orthorhombic B5PN2Sb2 (space group Imm2, orthorhombic)
functional: mBEEF
heat of formation: 0.47 eV atom⁻¹

tetragonal InGa2AuP4 (space group P-42m, tetragonal)
functional: DFT (r2SCAN)
heat of formation: -0.21 eV atom⁻¹

CuRuAl2 (space group P4/mmm)
functional: DFT (r2SCAN)
heat of formation: -0.51 eV atom⁻¹

orthorhombic Sc2AsSe (space group Pmmn, orthorhombic)
functional: DFT (PBEsol)
heat of formation: -1.60 eV atom⁻¹

orthorhombic Hf3Zr2TiAg6 (space group Cmm2, orthorhombic)
functional: DFT (PBEsol)
heat of formation: -0.13 eV atom⁻¹

tetragonal GdScGa (space group I4/mmm, tetragonal)
functional: DFT (PBEsol)
heat of formation: -0.47 eV atom⁻¹

monoclinic K2HgSnS4 (space group C2, monoclinic)
functional: DFT (PBEsol)
heat of formation: -0.75 eV atom⁻¹

rhombohedral Mn12Si5 (space group R32, rhombohedral)
functional: WC
remark: doubtful: it includes the strain energy of another functional's geometry
heat of formation: -0.11 eV atom⁻¹

HfMo2VO8 (space group C222)
functional: DFT (r2SCAN)
remark: not the ground state
heat of formation: -2.57 eV atom⁻¹

orthorhombic TaW7 (space group Immm, orthorhombic)
functional: DFT (PBEsol)
heat of formation: -0.05 eV atom⁻¹

monoclinic Mg4Pd6SnPb (space group C2/m, monoclinic)
functional: SOGGA11
remark: doubtful: it includes the strain energy of another functional's geometry
heat of formation: -0.65 eV atom⁻¹

orthorhombic Cd3CaO4 (space group Cmmm, orthorhombic)
functional: DFT (r2SCAN)
heat of formation: -1.77 eV atom⁻¹

sulvanite NbCu3Te4 (space group P-43m, cubic)
functional: PET-OMat-S (machine-learned potential)
heat of formation: -0.30 eV atom⁻¹

Ba3PbO4 (space group Cmmm)
functional: DFT (PBEsol)
heat of formation: -2.25 eV atom⁻¹

tetragonal W5P4 (space group I4/m, tetragonal)
functional: DFT (PBEsol)
heat of formation: -0.40 eV atom⁻¹

triclinic C4Cl4S3 (space group P-1, triclinic)
functional: optPBE-vdW
heat of formation: -0.06 eV atom⁻¹